Simulation summary

transition-state theory on optB88-vdW//r2SCAN+rVV10 predicts that the reaction O-H* + butanal → O-(butanal·H)* on Cu2O(100) model of the Cu native oxide, with 5.6 bridging OH sites per nm² (1.43 nm² periodic slab, gas held at 10 Pa) (remark: r2SCAN+rVV10 missed its lab check on sticking probabilities; the product can fall back, so it assumes a further step that takes 1 s) has a log10 of the site-normalized net reaction rate in s⁻¹ at 150 °C, with competing channels neglected of -8.8, a log10 of the site-normalized net reaction rate in s⁻¹ at 250 °C, with competing channels neglected of -7.4, a log10 of the site-normalized net reaction rate in s⁻¹ at 350 °C, with competing channels neglected of -7.9 and a log10 of the site-normalized net reaction rate in s⁻¹ at 450 °C, with competing channels neglected of -8.8. transition-state theory on r2SCAN+rVV10 gives the reaction Hf(NMe2)4 → C8H23HfN4* + H* (by C-H scission; Hf(NMe2)4 = tetrakis(dimethylamido)hafnium) at a full inhibitor layer of 2,2,6,6-tetramethyl-3,5-heptanedione (enol) (bound by Hthd → C11H19O2* + ½ H2; 1.3 per nm²), less one molecule per cell, on clean W(110) (1.48 nm² periodic slab, gas held at 10 Pa) (remark: not checked against measurements; with estimated vibrations) a log10 of the site-normalized net reaction rate in s⁻¹ at 150 °C, with competing channels neglected of 4.1, a log10 of the site-normalized net reaction rate in s⁻¹ at 250 °C, with competing channels neglected of 4.1 and a log10 of the site-normalized net reaction rate in s⁻¹ at 350 °C, with competing channels neglected of 4.0.